First-principles data

The (111) surface of NiSi2 (space group Fm-3m) was studied in RPBE, where its Ead of O using RPBE equals 0.39 eV, its CO adsorption energy (RPBE) equals 0.01 eV and its RPBE adsorption energy difference ΔE_O − ΔE_CO equals 0.38 eV.
The (001) surface of Pt4CuAl (space group P21/m) was studied in RPBE, where its Ead of O using RPBE equals 1.97 eV.
Within RPBE, a (10-11)-oriented surface of rhombohedral Ag₈Ba₂Cd₆Pt₃ (space group R-3m, #166) is found to have an Ead of O using RPBE of 0.26 eV, a CO adsorption energy (RPBE) of -1.53 eV and a RPBE adsorption energy difference ΔE_O − ΔE_CO of 1.79 eV.
Within RPBE, a (011)-oriented surface of monoclinic AlGa₂Ge₅Pt₈ (space group Pm, #6) (slab: large) is found to have an Ead of O using RPBE of 0.71 eV, a CO adsorption energy (RPBE) of -0.61 eV and a RPBE adsorption energy difference ΔE_O − ΔE_CO of 1.32 eV.
Within RPBE, a (10-11)-oriented surface of rhombohedral Ge₈Mn₉Pd₁₀ (space group R3m, #160) (slab: large) is found to have an Ead of O using RPBE of 0.53 eV.
Within RPBE, a (001)-oriented surface of tetragonal AuHgMn (space group P4/nmm, #129) (slab: large) is found to have an Ead of O using RPBE of 1.10 eV.
A (102)-oriented surface of monoclinic GaP₂Te₄Zr₄ (space group P2/m, #10) (slab: large) was studied in RPBE, where its Ead of O using RPBE equals 0.06 eV.
A (10-14)-oriented surface of rhombohedral BaEuO₂ (space group R-3m, #166) was studied in RPBE, where its Ead of O using RPBE equals 2.16 eV, its CO adsorption energy (RPBE) equals -0.46 eV and its RPBE adsorption energy difference ΔE_O − ΔE_CO equals 2.61 eV.
The (111) surface of L12 TiAl3 (space group Pm-3m) was studied in RPBE, where its Ead of O using RPBE equals -1.42 eV.
A (010)-oriented surface of orthorhombic GaNi₈Rh (space group Cmmm, #65) was studied in RPBE, where its Ead of O using RPBE equals 0.10 eV, its OH adsorption energy (RPBE) equals -0.12 eV and its RPBE adsorption energy difference ΔE_O − ΔE_OH equals 0.23 eV.
Within RPBE, a (100)-oriented surface of monoclinic Au₄CuIn₂₀LiNaRh₅ (space group Cm, #8) is found to have an Ead of O using RPBE of 0.40 eV, a CO adsorption energy (RPBE) of -1.23 eV and a RPBE adsorption energy difference ΔE_O − ΔE_CO of 1.63 eV.
Within RPBE, a (110)-oriented surface of C15 ErPt₂ is found to have an Ead of O using RPBE of -1.47 eV, a CO adsorption energy (RPBE) of -1.53 eV and a RPBE adsorption energy difference ΔE_O − ΔE_CO of 0.06 eV.
Within RPBE, the (0001) surface of W3ZnC2N2 (space group P63/mmc) (slab: large) is found to have an Ead of O using RPBE of 0.44 eV.
Within RPBE, a (100)-oriented surface of orthorhombic Au₄Cu₄Ni₁₁Pt₂₀Zn₃ (space group Cmmm, #65) (slab: large) is found to have an Ead of O using RPBE of 2.98 eV, an OOH adsorption energy (RPBE) of 4.61 eV and a RPBE adsorption energy difference ΔE_O − ΔE_OOH of -1.63 eV.
The (001) surface of Sr2Hg5In (space group Pmmn) was studied in RPBE (remark: relaxed again to a volume 11% larger than its try's), where its Ead of O using RPBE equals -0.24 eV, its CO adsorption energy (RPBE) equals -0.29 eV and its RPBE adsorption energy difference ΔE_O − ΔE_CO equals 0.05 eV.
A (111)-oriented surface of cubic HgInNa₂ (space group F-43m, #216) was studied in RPBE (remark: relaxed again to a volume 18% larger than its try's), where its Ead of O using RPBE equals 0.38 eV, its CO adsorption energy (RPBE) equals -0.16 eV and its RPBE adsorption energy difference ΔE_O − ΔE_CO equals 0.54 eV.
TaPt10Cu4 (space group I4/m) (slab: large) was studied in RPBE (remark: −0.32 eV on another face), where its Ead of O using RPBE equals 1.66 eV.
The (40-41) surface of CaMg3Rh7P6 (space group R-3m) was studied in RPBE, where its Ead of O using RPBE equals -0.19 eV, its CO adsorption energy (RPBE) equals -1.12 eV and its RPBE adsorption energy difference ΔE_O − ΔE_CO equals 0.93 eV.
Within RPBE, rhombohedral AlRh₄Sc₃ (space group R-3m, #166) is found to have an Ead of O using RPBE of -1.74 eV.
Within RPBE, a (001)-oriented surface of orthorhombic Ag₂Nb (space group Cmme, #67) (slab: large) is found to have an Ead of O using RPBE of 1.88 eV.
The (001) surface of La2Pt6Si (space group P4mm) was studied in RPBE (remark: relaxed again to a volume 9% larger than its try's), where its Ead of O using RPBE equals -0.43 eV, its CO adsorption energy (RPBE) equals -1.59 eV and its RPBE adsorption energy difference ΔE_O − ΔE_CO equals 1.17 eV.
orthorhombic AlCuNi₂ (space group Pmma, #51) was studied in RPBE, where its Ead of O using RPBE equals -0.22 eV, its Ead of C using RPBE equals 2.07 eV and its ΔE_C* − ΔE_O* (RPBE) equals 2.29 eV.
The (001) surface of TiFe40Zn7 (space group P-42m) was studied in RPBE, where its Ead of O using RPBE equals -0.53 eV, its Ead of C using RPBE equals 1.18 eV and its ΔE_C* − ΔE_O* (RPBE) equals 1.72 eV.
Within RPBE, the (100) surface of Rh3In5AlTe (space group Fmm2) is found to have an Ead of O using RPBE of 0.01 eV, a CO adsorption energy (RPBE) of -1.42 eV and a RPBE adsorption energy difference ΔE_O − ΔE_CO of 1.42 eV.